Calculated properties

Fe₅SiB₂ (I4/mcm) by r²SCAN -> density ρ 6.92 g/cm3, decomposition energy (negative if stable) -3 meV/atom, cohesive energy 5.31 eV atom⁻¹, N(EF) 0.52 per eV per atom
Sr₈MgGe₄Ta₃O₂₄ (Pm3̄m) by r²SCAN -> density ρ 6.75 g/cm3, decomposition energy (negative if stable) 69 meV/atom, cohesive energy 5.95 eV atom⁻¹, N(EF) 0.14 per eV per atom
Cs2Hg (P-3m1) by r²SCAN -> density ρ 3.44 g/cm3, decomposition energy (negative if stable) 53 meV/atom, cohesive energy 0.72 eV atom⁻¹, N(EF) 0.57 per eV per atom
CdS (P63/mmc) by r²SCAN+rVV10 -> density ρ 5.94 g/cm3, cohesive energy 2.86 eV atom⁻¹; vs experiment: CdS (P63mc): cohesive energy 2.85 eV per atom (Born-Haber cycle); CdS (phase not stated): density 4.82 g/cm³ (single crystal, hexagonal, class 6mm)
Ti₂Sn₂F₁₅ (P1) by r²SCAN+U+rVV10 -> density ρ 3.48 g/cm3, decomposition energy (negative if stable) 51 meV/atom
perovskite calcium tin oxide by r²SCAN+rVV10 -> density ρ 5.60 g/cm3, decomposition energy (negative if stable) -31 meV/atom, cohesive energy 5.42 eV atom⁻¹; vs experiment: density 5.572 g/cm³ (perovskite type, X-ray cell volume)
Lu₂Zn₆Th₂O₆S₇ (P4̄m2) by r²SCAN -> density ρ 6.08 g/cm3, decomposition energy (negative if stable) 40 meV/atom, cohesive energy 5.21 eV atom⁻¹
Ta₄Ni₂Pt₃ (I4/mmm) by r²SCAN -> density ρ 16.95 g/cm3, decomposition energy (negative if stable) 77 meV/atom, cohesive energy 6.96 eV atom⁻¹, N(EF) 0.75 per eV per atom